Within r2SCAN, a neutral titanium vacancy (V_Ti) in B19 TiPt (#51) (32 atoms/cell) is found to have a density of states within about 0.4 eV of the Fermi level of 0.893 states/eV per atom. Within LDA, GeSi₉C₄ (#8) is found to have a density of states within about 0.4 eV of the Fermi level of 0.107 states/eV per atom. A neutral tungsten vacancy (V_W) in TaWS₄ (#164) (36 atoms/cell) was studied in LAK, where its density of states within about 0.4 eV of the Fermi level equals 0.328 states/eV per atom. face-centered cubic Ir was studied in PBE, where its density of states within about 0.4 eV of the Fermi level equals 0.919 states/eV per atom. Within LDA, MnFe (Pm-3m) is found to have a density of states within about 0.4 eV of the Fermi level of 1.416 states/eV per atom, a spin polarisation near the Fermi level of 45.82 % and a largest spin moment on one atom of 1.569 μB. In₁₂Te₁₅Se (#160) was studied in LDA, where its density of states within about 0.4 eV of the Fermi level equals 0.272 states/eV per atom. A neutral sulfur vacancy (Vac_S) (next to 4 Sc and 1 V) in ScVSi₂S₂ (#99) (24 atoms/cell) was studied in revPBE, where its density of states within about 0.4 eV of the Fermi level equals 0.506 states/eV per atom, its spin polarisation near the Fermi level equals 22.06 %, its net spin moment of the cell equals 2.2 μB and its largest spin moment on one atom equals 1.139 μB. A neutral S vacancy in NbMoSSe3 (P3m1) (24-atom cell) was studied in PBE+D2 (remark: doubtful: the average over energy may be far from the value at the Fermi level itself, and can even change the other way), where its density of states within about 0.4 eV of the Fermi level equals 0.512 states/eV per atom. Within r2SCAN+rVV10, Ni₂CuAg₃ (#38) (remark: doubtful) is found to have a density of states within about 0.4 eV of the Fermi level of 0.712 states/eV per atom. A substitutional oxygen impurity at the nitrogen site (O_N) (site 1 of 3) in W₄MoN₅ (#187) (1 out of 20) was studied in optB88-vdW (remark: doubtful: the cells may differ in a second way, such as a distortion that only some of them made, so their differences needn't come from the stated change), where its density of states within about 0.4 eV of the Fermi level equals 0.500 states/eV per atom. Sb substituting for S in NbWS2Se2 (P-6m2) (25% Sb) was studied in PBE+D3(BJ), where its density of states within about 0.4 eV of the Fermi level equals 0.375 states/eV per atom. A substitutional fluorine impurity at the carbon site (F_C) in HfWCN (#156) (1 out of 9) was studied in PBE, where its density of states within about 0.4 eV of the Fermi level equals 0.336 states/eV per atom. A substitutional manganese impurity at the molybdenum site (Mn_Mo) in TaMo (#65) (with 6.25% manganese) was studied in PBE, where its density of states within about 0.4 eV of the Fermi level equals 0.724 states/eV per atom. Within LDA, a sheet of FeNi₃S₄ is found to have a density of states within about 0.4 eV of the Fermi level of 0.976 states/eV per atom, a spin polarisation near the Fermi level of 15.64 % and a largest spin moment on one atom of 1.316 μB. Within PBEsol, a neutral chromium-on-nickel antisite defect (Cr_Ni) in spinel NiCr₂O₄ (#227) (28 atoms/cell) is found to have a density of states within about 0.4 eV of the Fermi level of 0.559 states/eV per atom, a spin polarisation near the Fermi level of 48.91 %, a net spin moment of the cell of 14.64 μB and a largest spin moment on one atom of 2.850 μB. V substituting for Ti in AlB2-type TiB2 (P6/mmm) (1 in 8) was studied in optB86b-vdW, where its density of states within about 0.4 eV of the Fermi level equals 0.191 states/eV per atom. Within revPBE, a neutral antimony-on-gallium antisite defect (Sb_Ga) in GaBSb₂ (#160) (28 atoms/cell) (remark: doubtful: the average over energy may be far from the value at the Fermi level itself, and can even change the other way) is found to have a density of states within about 0.4 eV of the Fermi level of 0.119 states/eV per atom. Ni4GeSi3 (Pm) was studied in LDA, where its density of states within about 0.4 eV of the Fermi level equals 0.273 states/eV per atom. W₃Mo₂ (#69) was studied in AM05, where its density of states within about 0.4 eV of the Fermi level equals 0.569 states/eV per atom. Within PBE, a substitutional iron impurity at the aluminum site (Fe_Al) in Co₃RhAl₄ (#229) (1 out of 16) (remark: doubtful) is found to have a density of states within about 0.4 eV of the Fermi level of 0.456 states/eV per atom, a net spin moment of the cell of 6.198 μB and a largest spin moment on one atom of 2.910 μB. RuCoAl2 (P4/mmm) was studied in r2SCAN, where its density of states within about 0.4 eV of the Fermi level equals 0.523 states/eV per atom. Sc substituting for Hf in C14 HfAl2 (P63/mmc) (1 in 12) was studied in PBE, where its density of states within about 0.4 eV of the Fermi level equals 0.361 states/eV per atom. Within PBE, Ca2Mg2HfScGe4 (Amm2) is found to have a density of states within about 0.4 eV of the Fermi level of 0.364 states/eV per atom. Within PBEsol, RuCo (P3m1) is found to have a density of states within about 0.4 eV of the Fermi level of 1.149 states/eV per atom, a spin polarisation near the Fermi level of -3.32 % and a largest spin moment on one atom of 1.433 μB. Within PBEsol, neutral hydrogen in an interstitial position (Hᵢ) in K₂WCl₆ (#225) (36 atoms/cell) is found to have a density of states within about 0.4 eV of the Fermi level of 0.762 states/eV per atom. Within PBE, Fe₃Co₂Ni₃ (#6) is found to have a density of states within about 0.4 eV of the Fermi level of 1.016 states/eV per atom, a spin polarisation near the Fermi level of -36.41 % and a largest spin moment on one atom of 2.489 μB. A substitutional gallium impurity at the aluminum site (Ga_Al) in RuPtAl₂ (#225) (with 12.5% gallium) was studied in r2SCAN, where its density of states within about 0.4 eV of the Fermi level equals 0.315 states/eV per atom. Within r2SCAN+D3(BJ)-ATM, Nb4CP3 (P3m1) is found to have a density of states within about 0.4 eV of the Fermi level of 0.460 states/eV per atom. Within r2SCAN, a neutral niobium-on-indium antisite defect (Nb_In) in Nb₂InC MAX phase (#194) (32 atoms/cell) is found to have a density of states within about 0.4 eV of the Fermi level of 0.407 states/eV per atom. A neutral Al vacancy (next to 4 Ag, 6 Al and 2 Cu) in AgCu2Al3 (P2/m) (36-atom cell) was studied in PBEsol, where its density of states within about 0.4 eV of the Fermi level equals 0.318 states/eV per atom. Within PBE, WSiC₂ (#186) is found to have a density of states within about 0.4 eV of the Fermi level of 0.450 states/eV per atom. Within PW91, SnSi₃C₂Ge₂ (#156) (remark: doubtful) is found to have a density of states within about 0.4 eV of the Fermi level of 0.105 states/eV per atom.